First-principles data

Sc$_2$ZrSnB [P4/mmm] | r2SCAN meta-GGA | DOS at E$_F$ with SOC: 0.42 per eV per atom